Simulation summary

According to PBEsol, NiAlS2 (space group I-42d) has an elastic constant C13 of 85.24 GPa, an elastic constant C33 of 133.0 GPa, an elastic constant C44 of 36.49 GPa, a largest spin moment on one atom of 0.754 μB and a Poisson's ratio (Hill average) of 0.377.
At the SevenNet-l3i5+D3(BJ) (machine-learned potential) level, ScBi4SbTe9 (space group Cm) shows a lowest optical phonon at the zone centre (negative if imaginary) of 33.89 cm⁻¹.
According to PBEsol, Mg2Cd3S4Se (space group Imm2) has a transverse speed of sound in a polycrystal of 2.058 km/s and an elastic Debye temperature of 237.7 K.
At the r2SCAN level, zinc replacing gold in Ba2Pd4AuGe3 (space group P-4m2) (1-in-4 replacement) shows a lattice constant a of 4.563 Å, a lattice constant c of 10.24 Å, a mean distance from the doped site to its 4 nearest neighbours of 2.561 Å and a change in volume per atom of -0.521 %.